Calculated properties

According to r2SCAN+D3(BJ), a two-dimensional (2D) nanosheet of VMoS₄ (C2/m) (2 layers) has a density of states within about 0.2 eV of the Fermi energy of 0.470 states/eV per atom.

According to DFT-HSE06, FeCaC (P4/nmm) has a density of states within about 0.2 eV of the Fermi energy of 0.283 states/eV per atom.

At the r2SCAN+rVV10 level, N substituting for Se (next to 3 Pt) in SnPt2S2Se4 (C2/m) (1 in 12) shows a unit-cell edge length a of 12.92 Å, a cell length b of 3.677 Å, a c of 8.358 Å, a ⟨d⟩ from the doped site to its 3 NNs of 2.125 Å and a per-atom volume change ΔV/V_0 of -2.565 %.

At the DFT-HSE06 level, a substitutional fluorine impurity at the nitrogen site (F_N) in CuBC₄N₄ (P-43m) (1 in 16) (remark: doubtful: it includes the strain energy of another functional's geometry) shows a substitution energy E_sub of 1.1 eV.

According to DFT-r2SCAN, a substitutional chlorine impurity at the phosphorus site (Cl_P) (site 1 of 5) in BeP₂ (C2/c) (1 in 48) has a unit-cell edge length a of 10.06 Å, a cell length b of 10.12 Å, a c of 7.907 Å, a ⟨d⟩ from the doped site to its 4 NNs of 2.483 Å and a per-atom volume change ΔV/V_0 of 0.931 %.

According to r2SCAN+D4+SOC, CuGa2Te4 (I-42m) has a density of states within about 0.2 eV of the Fermi energy of 0.449 states/eV per atom.

According to PBEsol+SOC, CoLaGeN(1 0 0) surface (P4/nmm) (3.8 Å film) has an electron work function of 3.2 eV.

According to r2SCAN+rVV10, a substitutional zinc impurity at the copper site (Zn_Cu) in Cu₂Mg₂Ca (I4/mmm) (1 in 10) has a density of states within about 0.4 eV of the Fermi energy of 0.449 states/eV per atom.

According to PBEsol+D3(BJ), Al₄GaAsSb₄ (R3m) has a calculated bandgap of 0.0 eV.

At the DFT-r2SCAN level, Ga substituting for In (next to 3 As and 1 Sb) in InAl2As2Sb (Pm) (1 in 4) shows a substitution energy E_sub of -0.1 eV.

At the DFT-PBEsol level, Au substituting for W in Ba2WO5 (Pnma) (1 in 4) (remark: doubtful) shows a total magnetization of the cell of 0.495 Bohr magnetons and a maximum local spin moment of 0.110 Bohr magnetons.

According to DFT-PBEsol, NiAg₂Ba₂O₂Se₂ (I4/mmm) has a density of states within about 0.4 eV of the Fermi energy of 0.539 states/eV per atom, a spin polarisation near the Fermi level of -45.12 % and a maximum local spin moment of 0.883 Bohr magnetons.

According to DFT-PBEsol, InAuZr (P6₃/mmc) has an E_f of -0.5 eV per atom.

According to DFT-PBEsol, ZnCd₂Mg₂S₅ (Cm) has a volume per atom of 23 Å³ per atom.

At the DFT-PBEsol level, the (11-20) surface of BaPtBi (P63/mmc) (9.4 Å film) shows a surface energy γ of 0.7 J/m².

At the rev-vdW-DF2 level, a two-dimensional (2D) nanosheet of Au₂SbF₈ (C2/m) (2 layers) (remark: doubtful) shows an electron work function of 8.1 eV.